According to DD-RSH-CAM, Cr in an interstitial position (Cr_i) in Bi3SbTe6 (R-3m, #166) (ordered alloy) (remark: a lower state may be missing; spin-orbit coupling matters here, and is left out; less sure for a partly filled d or f shell; this method missed its lab check) has a (+2/+1) thermodynamic transition level above the valence band edge of 0.36 eV and a (+2/+1) thermodynamic transition level below the conduction band edge of 0.21 eV.
At the ωB97M-V with measured sublimation enthalpies and rev-vdW-DF2's formation energy of the solid level, the reaction Ti(N(CH3)2)4(g) + 3/2 SiH3Cl(g) → TiSi(s) + 1/2 SiHCl3(g) + 4 CH3NCH2(g) + 4 H2(g) (remark: this method missed its lab check) shows a 298 K reaction enthalpy of 3.55 eV.
At the r2SCAN+rVV10 level, isolated Y atom on substrate-free 1T-HfSe2 single layer with a cross-layer Se vacancy pair on nearest-neighbour top and bottom sites (remark: this method missed its lab check; may not be converged; the empty opening is metastable) shows a transition-state energy relative to the isolated atom, for passage through the sheet of -3.14 eV, an energy change on moving one Y atom from the bulk to the transition state for crossing the sheet of 1.20 eV and an energy at the top of the pass-through path measured from the adatom state on the pristine monolayer of 1.05 eV.
At the HSE06 ΔSCF on r2SCAN geometries level, a Si–vacancy defect pair (SiY–VO) in cubic yttrium oxide (Ia-3, #206) (charge +1, on the Y site with 6 O at 2.25 to 2.33 Å, atom: O with 1 Si at 1.73 Å and 3 Y at 2.37 to 2.51 Å, 1.7 Å from the defect) (remark: such values missed their lab check) shows a binding-energy shift of the O 1s photoemission peak from its position in the defect-free material of 0.94 eV.
According to HSE06 on r2SCAN geometries, the recoil ejection of Cl from the surface of initially clean asymmetric-dimer Ge(100)-p(2×2) with Cl added to a coverage of 1.6 × 10¹⁴ atoms/cm² (chlorine at the very top of the slab, attached through 1 Cl–Ge bond, recoiling perpendicularly outward, 0 K, 1.28 nm² cell) (remark: the same calculation in r2SCAN missed its lab check on differences between elements' cohesive energies) has a ΔE for removal of neutral Cl to infinity (all atoms frozen) of 3.62 eV.
According to HISS, Na on In's site in bixbyite In2O3 (Ia-3) (on the In site with 6 O neighbours at a mean 2.18 Å, net spin 1 μB at charge -1 and 0 μB at charge -2) (remark: one charge is never the lowest (negative U); the host also self-traps holes; such barriers missed their lab check, and real ones can be far lower) has a Marcus barrier for hole capture in charge state -2 of 0.03 eV.
At the DFT (r2SCAN) level, an In atom (bonded to 6 O at 2.07 to 2.45 Å) in amorphous ternary oxide containing indium and zinc in a mole ratio of 2 to 1 (defect-free, melt-quenched sample 3) (remark: such values missed their lab check, which had only other elements; a learned potential made the glass; the sign means little, as η is near 1) shows a ¹¹⁵In nuclear quadrupole coupling constant (C_Q) of -204 MHz and an EFG asymmetry parameter η of 0.98.
According to harmonic transition-state theory on RPBE//rev-vdW-DF2, the reaction Ru(cyclo[CCHCHCHCH])* → Ru* + cyclo[CCHCHCHCH]* on Ru/Si-terminated CsCl-type RuSi(110) precovered with 14.4 Si per nm² (0.97 nm² cell) (remark: the surface itself rearranges; the layer rearranges into a higher form than its reference, and a lower one may exist; only an estimate, as no saddle converged) has a log₁₀(k_−1/s⁻¹), reverse step, per site with θ = 1 for each reacting adsorbate, T = 300 °C of -1.3.
According to PBEsol on HSE06 geometries, an Al–Ta defect pair (AlZr–TaZr) in baddeleyite (zirconia) (charge +1, spin 1/2, about C1 symmetry, nucleus: Ta with 7 O at 1.95 to 2.26 Å, part of the defect, 4.04 Å from the atom with the most spin) (remark: transition-metal guests' couplings missed their lab check; a lower, rearranged state exists; the isotropic part lacks core polarization) has an A_dip(¹⁸¹Ta) (A∥ = A_iso + 2A_dip) of 0.26 MHz.
At the DD-PBE0 on HSE06 geometries level, a Mg–vacancy defect pair (MgB–VN) in c-boron nitride (charge +1, spin 1/2, about C3v symmetry, nucleus: B with 4 N at 1.54 to 1.61 Å, 2.37 Å from the atom with the most spin, mean of 6 alike) shows a ¹¹B Fermi contact term A_iso of 5.33 MHz, an axial part b of the boron-11 hyperfine tensor (where A∥ = a + 2b) of 1.01 MHz, a ¹¹B quadrupolar coupling constant CQ of 0.80 MHz and an integrated spin magnetization in the atom's Voronoi volume of 0.007 electrons.
At the DFT (r2SCAN) level, a Ga atom (bonded to 5 O; 2.56 Å from the defect) at interstitial H (charge -1; as a hydroxyl; nearest metals Ga at 2.3 Å, Ga at 2.5 Å, Ga at 2.6 Å, Zn at 2.7 Å and Ga at 2.9 Å) in amorphous ternary oxide containing gallium and zinc in a mole ratio of 5 to 1 (remark: not checked against measurements; a learned potential made the glass; metals trap two of the electrons; without the cell's charged background, about 0.2 eV higher per unit of positive charge; with the core hole its sign may differ) shows an initial-state Ga 1s binding energy relative to the average for gallium in the defect-free film of -0.18 eV and an initial-state ΔBE(Ga 1s) vs. the same atom without the defect of 0.15 eV.
At the LC-ωPBE-D3(BJ)/SMD//B3LYP-D4 level, the aqueous cleavage of the Si-N bond of Si(NH2)F2-N(SiH3)2 (a cluster model of silicon nitride) by H2PO4⁻ (3 further explicit waters, etchant at 1 mol/L, associative path) (remark: this method missed its lab check; in ωB97M-V/SMD it lies below a neighboring minimum, so is no barrier from that side) shows a free energy of the H-transfer transition state TS4 relative to the isolated reactants at 25 °C of -43.9 kJ mol⁻¹.
According to ωB97M-V/C-PCM//B3LYP-D4, the conversion of H3PO4 and Ge(OH)3(NHGeF3) to P(O)(OH)2(OGeF3) and Ge(OH)3(NH2) in an aqueous medium (undissociated solutes at 1 mol L⁻¹ in pure water, no explicit solvent molecules) (remark: checked against only a few measurements) has a reaction free energy at 25 °C of 20.8 kJ mol⁻¹.
At the rev-vdW-DF2 level, N out-diffusion at the Ti(0001) surface (N areal density 1.9 nm⁻², from the energetically preferred site 2.15–4.3 Å below the surface to that in the top 2.15 Å) (remark: this method missed its lab check; magnetic, but relaxed without spin) shows an overall classical barrier height (ZPE excluded) of 2.12 eV, a ΔZPE‡ of -0.04 eV and an attempt frequency at 300 °C of 9.4e+12 s⁻¹.
According to PBEsol on HSE06 geometries, an O vacancy with added H (charge +3; 1.6 Å into the amorphous InGaZnO4 from the interface; nearest its centre are H at 0.0 Å, O at 1.0 Å and Zn at 2.5 Å) in a stack of amorphous Al2O3 on an amorphous InGaZnO4 substrate (remark: atoms' shifts narrowly missed their lab check; one small model of the interface; includes a wider rearrangement of the stack; an unsure alignment; atoms move off their sites; the passivant doesn't stay bonded at the defect) has a defect-induced O 1s XPS binding energy shift in the initial-state approximation for the one atom of the lower-valued of 2 types located 2.9 Å from the center of the defect of 0.37 eV, a defect-induced initial-state O 1s binding-energy shift for one atom 2.9 Å from the defect center (higher-valued of 2 site types at that distance) of 0.60 eV, a defect-induced Ga 2p core-level binding-energy shift without final-state effects, for an individual atom 3.1 Å from the defect centre of 0.25 eV, a defect-induced O 1s XPS binding energy shift in the initial-state approximation for the one atom of the lower-valued of 2 types located 3.2 Å from the center of the defect of 0.48 eV, a defect-induced initial-state O 1s binding-energy shift for one atom 3.2 Å from the defect center (higher-valued of 2 site types at that distance) of 0.56 eV and a defect-induced Al 2p core-level binding-energy shift without final-state effects, for an individual atom 3.3 Å from the defect centre of 0.52 eV.
At the r2SCAN molecular dynamics level, the recoil ejection of O from the surface of pristine Al(110) after an uptake of 1.1 O atoms nm⁻² (single recoil event of 9.075 eV, outermost O knocked outward at 0° to the surface normal, 3 O-Al bonds to the substrate, 0.90 nm² supercell at 0 K) shows a PE gain (t = 5.24 fs) of 0.91 eV, a PE gain (t = 10.98 fs) of 2.79 eV, a PE gain (t = 16.57 fs) of 4.30 eV, a PE gain (t = 24.68 fs) of 5.39 eV, a PE gain (t = 34.31 fs) of 6.13 eV and a PE gain (t = 47.81 fs) of 7.00 eV.
At the DFT-PBEsol level, the band of the In-O stretch of O bonded to Ga, In and Sn (mixed with the Sn-O stretch of O bonded to Ga, In and Sn; one mode per cell) at the reacting site before the step O-SnMe3* + H2O → O-SnMe2(OH)* + CH4 (earlier: SnMe4 binds at O-H and loses Me as CH4) on amorphous InGaZnO4 slab bearing 6.9 OH per square nanometer of surface (cell area 1.2 nm²) (remark: such values missed their lab check in r2SCAN+rVV10; one small patch, and a learned potential made the glass) shows a harmonic wavenumber of 509 cm⁻¹.
According to hybrid DFT (HSE06), C dangling bond back-bonded to three C atoms near the SiO2/diamond(111) interface (0.7 Å into the diamond from interface 2, total charge 0, reaction: C• + H2 → C-H + H) (remark: one path at one site in one model; not checked against measurements) has a forward barrier height of 0.46 eV, a reverse energy barrier of 0.52 eV and a total-energy change from initial to final state of -0.06 eV.
At the DFT (r2SCAN) level, V migration by the vacancy mechanism in IrSi (Pnma) (on Ir's site, paired with a vacancy of Ir, axes b < a < c) (remark: not checked against measurements) shows a binding energy of the solute–vacancy pair (positive values mean binding) of 0.15 eV.
At the RPBE//r2SCAN+rVV10 level, the etch step (*Si)2GeCl2 → the surface without it + GeCl2(g) (GeCl2 leaving; once the site has reacted with 1 HCl) on Si0.5Ge0.5(100)-(2×1), with one Cl on each dimer atom (at the Ge that starts bonded to Cl at 2.17, Cl at 2.19, Si at 2.41 and Si at 2.43 Å, whose 2.43 Å bond breaks, whose 2.41 Å bond breaks, 1.22 nm² cell) (remark: r2SCAN+rVV10 missed its lab check on desorption; includes the strain of a crowded layer; one random arrangement of the alloy) shows a reaction energy for infinitely separated products of 0.25 eV and a desorption energy E_des of the volatile product of -0.53 eV.
According to optB88-vdW//rev-vdW-DF2, the reaction Ni(acac)2* + H* → Ni(acac)* + Hacac* on Ni/Si-terminated NiSi(010) (axes b < a < c) (Hacac: acetylacetone (enol), acac: acetylacetonate) (remark: the same calculation in rev-vdW-DF2 missed its lab check; the surface itself rearranges; a lower minimum lies just before the saddle; only an estimate, as no saddle converged) has a reaction barrier referenced to the separately adsorbed reactants of 1.22 eV.
According to HSE06 ΔSCF on r2SCAN+rVV10 geometries, a surface As atom (bonded to 3 Ga, and to Ga of the adsorbate; 0.1 Å below the adsorbate-free surface's top heavy atom) beside intact adsorbed GaMe3 on bare GaAs(110) surface (surface concentration Γ = 0.74 nm⁻²) (remark: its lab check passed, but had no case like this; its calibration, in a metal, may not carry over; at best metastable, as a reacted form is lower) has an As 3d5/2 binding energy (referenced to the vacuum level of the adsorbate-free surface, calibrated to one measured line) of 45.75 eV.
According to DFT (r2SCAN), crystalline InGaZnO4 (R3m) containing 7.7×10²⁰ cm⁻³ of substitutional Sb on 6.25% of the Ga positions (Ga and Zn in separate layers, periodic neutral dopants, undoped r2SCAN lattice, site symmetry 3m, no SOC) (remark: not checked against measurements; another form is close in energy, and other methods may prefer it) has a theoretical mean energy of the in-gap dopant band (VBM = 0) of 1.57 eV, a theoretical lower edge of the in-gap impurity band relative to the VBM of 1.20 eV, a theoretical maximum energy of the in-gap impurity band (IB), referenced to Ev of 1.65 eV, an in-gap impurity band filling of 100 %, an in-gap IB weight on Sb of 28 % and a fraction of the in-gap impurity band localized on the nearest neighbors of Sb of 44 %.
At the rev-vdW-DF2 level, the reaction Al(CH3)2Cl2* → Al(CH3)Cl2* + CH3* on Al-terminated D023-ZrAl3(110) (remark: this method missed its lab check; the saddle is mainly another motion than the bond's breaking; further bonds break past the saddle) shows an activation barrier relative to the adsorbed reactant of 0.47 eV.
According to CCSD(T)//ωB97X-D3(BJ), the gas-phase dissociative electron attachment e⁻ + Nb(NtBu)F → NbF + NtBu⁻ (remark: not checked against measurements; some of this molecule's thresholds have a large triples correction) has a thermochemical threshold Eth(0 K) of 5.33 eV.
At the PBEsol ΔSCF on r2SCAN+rVV10 geometries level, a C atom (bonded to 3 H and N; C-N 1.48 Å; one of 2 alike) of intact adsorbed AlH3(NMe3) on Ir(111)-(2×2) with 0.25 ML of O in fcc sites (surface concentration Γ = 0.98 nm⁻²) (remark: not checked against measurements; at best metastable, as a reacted form is lower) shows a core-level C 1s binding-energy shift (relative to C bonded to 3 H and N in gaseous AlH3(NMe3), after adding the adsorbate-free surface's work function) of -1.51 eV.
According to LAK on r2SCAN geometries, an O atom (bonded to 1 In and 2 Ga; 2.83 Å from the defect) (the lower in coupling of 2 such) at interstitial H (charge -1; as H on metal; nearest metals Ga at 1.6 Å, Zn at 2.7 Å, Ga at 3.1 Å, Ga at 3.2 Å and Zn at 3.3 Å) in amorphous In-Ga-Zn oxide (In:Ga:Zn = 1:4:1) (remark: such values missed their lab check; a learned potential made the glass; usually not the lowest form at this charge) has a ¹⁷O quadrupole coupling constant (C_Q) of 2.71 MHz.
According to HISS, a F–vacancy defect pair (FO–VO) in alpha-quartz silica (P3221, #154) (M_tot = 1 μ_B at q = 0, M_tot = 0 μ_B at q = -1, metastable state at q = 0) (remark: it has rearranged away from the named sites; one vibration describes it poorly; from an extrapolated curve; such barriers missed their lab check, and real ones can be far lower) has a classical h⁺ capture barrier (CCD curve crossing, q_initial = -1) of 1.40 eV.
According to DFT-PBEsol, the band of the C-C stretch of C bonded to three C and Ru (mixed with the antisymmetric deformation of CH3 bonded to C; one mode per cell) at the reacting site after the step Ru(dmbd)(CO)3 → Ru(dmbd)(CO)2* + CO* (dmbd = 2,3-dimethylbutadiene) on clean W(110) (cell area 1.1 nm²) (remark: such values missed their lab check in r2SCAN+rVV10; the product may have lower forms) has a harmonic wavenumber of 1377 cm⁻¹.
At the RPBE on r2SCAN geometries level, vacancy-mediated migration of Sn in dinickel silicide (Ni2Si) (Pnma, #62) (Ni-site species + V_Ni pair, cell setting with b < a < c) (remark: not checked against measurements; an upper bound; activation energies built on it missed their lab check) shows a migration barrier Em (∥ [010]) of 1.19 eV, an upper limit of the migration energy within the (001) plane of 1.30 eV, an upper bound on the barrier to 3D long-range migration, Em of 1.34 eV and an E_saddle,max (solute hops) − E_min (solute–vacancy pair) of 0.85 eV.
At the ωB97X-D3(BJ) level, the gas-phase ligand-exchange reaction MoH(O)2I + SiH4 → MoH2(O)2 + SiH3I shows a ΔS‡(298 K, 1 bar) relative to separated reactants on the singlet surface of -146.5 J/(mol K) and a zero-point vibrational energy contribution to the enthalpy of activation from separated reactants along the singlet path of 7.2 kJ mol⁻¹.
According to r2SCAN+rVV10, zinc blende ZnO co-doped with 4.17% Na and 4.17% Ga on the cation sites (zero stress, one Zn44Na2Ga2O48 special quasirandom structure (SQS)) (remark: not checked against measurements) has an a-axis lattice constant of 4.553 angstrom.